DFT results

compound & symmetry & functional & result \\
\hline
(100) TcW$_{3}$ surface & Fm$\bar{3}$m, no. 225 & DFT (r2SCAN) & surface energy per unit area 3.69 J/m² \\
Rb3TaTe5 & P63/m & DFT (r2SCAN) & density 5.26 g/cm^3; ΔE vs. competing phases 48 meV atom⁻¹; cohesive energy 3.25 eV atom⁻¹; density of states at the Fermi level 0.50 per eV per atom \\